crystal & space group & case & theory & phonon contribution to the basal-plane electrical resistivity at 300 K [μΩ cm] & phonon-limited electrical resistivity ρc at 300 K [μΩ cm] & λep & electron MFP at 300 K [nm] \\
\hline
Ru2Ga3 & I4/mmm & on the lattice of Ru2Al3 & r²SCAN & 18.03 & 42.35 & 0.423 & 7.225 \\
LaPd2Au4 & I4/mmm & on the lattice of SrPd2Au4 & r²SCAN & 11.12 & 32.84 & 0.239 & 13.29 \\